First-principles data

In substituting for Mg in MgZrPtPd [F-43m] (1 in 8) was studied in DFT (r2SCAN), where its DOS near EF (about ±0.4 eV) equals 0.561 states/eV per atom.